Task: estimate the r2SCAN+rVV10 result for the etch step (*Si)2SiH2 + H(g) → (*Si)SiH3 + *Si• (H• breaking the Si-Si back bond; once the site has reacted with 1 H2) on Si₀.₅Ge₀.₅(100)(2×1) with two H per dimer (one on each atom) (at a site with one Si that starts bonded to H at 1.49, H at 1.49, Si at 2.35 and Si at 2.35 Å, whose 2.35 Å bond breaks, 1.22 nm² cell) (remark: one random arrangement of the alloy).
Answer: zero-point energy correction to the reaction energy relative to the separated reactants 0.19 eV

Q: What does HSE06 give for Cu on Al's site in rhombohedral LaAlO3 (R-3c) (in its lowest form at each charge) (remark: rough, as the host's stress is far from linear; not checked against measurements)?
A: The hydrostatic strain-induced shift in formation energy for charge state q = -2 at ΔV/V = -1.5%, with E_F at the valence band maximum is 282 meV, the hydrostatic strain-induced shift in formation energy for charge state q = -2 at ΔV/V = +1.5%, with E_F at the valence band maximum is -280 meV, the change in defect formation energy at +2% biaxial strain in the (001) plane for charge state -2, with the Fermi level at the VBM is -852 meV, the ΔE_form (-1% strain, uniaxial stress ∥ [100], q = -2, E_F at VBM, most stable orientation) is -95 meV and the ΔE_form (+1% strain, uniaxial stress ∥ [100], q = -2, E_F at VBM, most stable orientation) is -148 meV.

Task: estimate the HSE06 on r2SCAN geometries result for S_As at the Ga-core Lomer edge dislocation in GaAs (F-43m, #216) (Burgers vector 1/2⟨110⟩, line along ⟨110⟩, glide plane (001), core structure: 5/7 ring, one defect per 16.0 Å of line) (remark: not checked against measurements; the crystal between the cell's cores is strongly sheared).
Answer: most stable charge state at the dislocation core with the Fermi level 47% of the way up the gap 1 e and ground-state charge of the defect in bulk material away from the dislocation, Fermi level 47% of the gap above the valence band edge 1 e

Q: What does rev-vdW-DF2 give for the reaction CH3C* → CH3* + C* on Al/Rh-terminated RhAl(110)?
A: The r‡(C–C), breaking bond is 2.13 Å, the rigid-slab imaginary frequency at the first-order saddle point, given as a positive number is 365 cm⁻¹, the net adsorbate charge at the transition state from Bader analysis is -1.50 e and the zero-point energy contribution to the forward activation barrier is -0.06 eV.